| crystal | symmetry | case | functional | result |
|---|---|---|---|---|
| NaTlZn2F6 | No. 25 | at 5 GPa | SevenNet-0 (machine-learned potential) | mean atomic volume 13 Å3/atom |
| SnZnO2 | No. 99 | - | optB88-vdW | mean atomic volume 17 Å3/atom |
| PZT 50/50 | No. 99 | - | HSE06 | theoretical Eg 3.0 eV |
| 15R-silicon carbide | - | +0.75% biaxial strain in the (0001) plane | PET-OMat-S (machine-learned potential) | energy difference ΔE with respect to the unstrained lattice 2.059 meV atom⁻¹; avg. in-plane stress (+ = tension) 4.144 GPa |